Simulation summary

[DFT (r2SCAN)] tetragonal NaCu₂Ga₈ (I4/mmm): shear modulus = 31 GPa, modulus of elasticity = 82 GPa
[DFT (r2SCAN)] Sc3BSb (Pm-3m): shear modulus = 73 GPa, modulus of elasticity = 171 GPa
[r²SCAN+U] orthorhombic Mn₂PdO₆ (Pnma): shear modulus = 71 GPa, modulus of elasticity = 177 GPa
[DFT (r2SCAN)] hexagonal BaAlGe (P-6m2): shear modulus = 38 GPa, modulus of elasticity = 90 GPa